Simulation summary

DFT-PBEsol run on CrPt₆Au intermetallic (P4/mmm), AFM stacking of FM (110) layers finished: density of states within about 0.4 eV of the Fermi level = 1.088 states/eV per atom, largest spin moment on one atom = 2.265 μB
TM run on ZnAl2B6 (P6/mmm), P6/mmm order with 42% unlike pairs finished: density of states within about 0.4 eV of the Fermi level = 0.113 states/eV per atom, energy relative to the P6/mmm order with 50% unlike pairs = -2.480 meV/atom
DFT (r2SCAN) run on CdPbAs₂ (cadmium lead arsenide) (Ama2) finished: density of states within about 0.4 eV of the Fermi level = 0.171 states/eV per atom
r2SCAN+D3(BJ)-ATM run on YScZr₆Cu₄ intermetallic (I4mm) finished: density of states within about 0.4 eV of the Fermi level = 0.897 states/eV per atom
HSE06+D3(BJ) run on NbSe₇TeW₃ (P3m1) finished: density of states within about 0.4 eV of the Fermi level = 0.197 states/eV per atom
r2SCAN+rVV10 run on Ba₂FNiO₃ (P4/nmm) finished: density of states within about 0.4 eV of the Fermi level = 0.344 states/eV per atom, spin polarisation near the Fermi level = 36.84 %, largest spin moment on one atom = 0.962 μB
DFT-PBEsol run on Ni₂Cu₄Al₉ intermetallic (P3̄m1), pressurized to 5 GPa finished: density of states within about 0.4 eV of the Fermi level = 0.228 states/eV per atom
DFT (r2SCAN) run on TaV3O8 (R-3) finished: density of states within about 0.4 eV of the Fermi level = 0.352 states/eV per atom, spin polarisation near the Fermi level = 99.95 %, shear modulus (Hill average) = 96.44 GPa, Young's modulus (Hill average) = 258.3 GPa, elastic constant C11 = 419.2 GPa, elastic constant C12 = 199.7 GPa
DFT (LDA) run on Ba4TiRuO8 (Cmmm), -1.5% uniaxial strain along [010] finished: density of states within about 0.4 eV of the Fermi level = 0.265 states/eV per atom, spin polarisation near the Fermi level = -83.62 %, largest spin moment on one atom = 1.252 μB
DFT-PBEsol run on Zr4NO (Pmmm) finished: density of states within about 0.4 eV of the Fermi level = 0.491 states/eV per atom, energy relative to the I41md order = 2.560 meV/atom
DFT (r2SCAN) run on TiNbMoCu intermetallic (Pmmm), +0.5% equibiaxial strain in (001) finished: density of states within about 0.4 eV of the Fermi level = 0.839 states/eV per atom, energy relative to the unstrained cell = 0.549 meV/atom, mean in-plane stress, positive in tension = 1.259 GPa
DFT (LDA) run on ScGa2Sb3As6 (P3m1) finished: density of states within about 0.4 eV of the Fermi level = 0.346 states/eV per atom
DFT-PBEsol run on Ni₂AgS₄ (nickel silver sulfide) (P2/m), pressurized to 6 GPa finished: density of states within about 0.4 eV of the Fermi level = 0.433 states/eV per atom
mBEEF run on Ag₃BiO₄ (silver bismuth oxide) (P1) finished: density of states within about 0.4 eV of the Fermi level = 0.457 states/eV per atom
mBEEF run on TaCu₆Al₅ intermetallic (Cmmm), (001) biaxial strain, ε∥ = +2.4%, ε⊥ = 0 finished: density of states within about 0.4 eV of the Fermi level = 0.397 states/eV per atom
optB88-vdW run on In₈P₃Sb₅ (C222) finished: density of states within about 0.4 eV of the Fermi level = 0.431 states/eV per atom